DFT results

The (110) surface of Pt-Pd compound Pt₃Pd₂ (space group I4/mmm, #139) (d_slab = 7.8 Å) was studied in HSEsol (remark: doubtful: it includes the strain energy of another functional's geometry), where its surface energy equals 2.05 J/m2.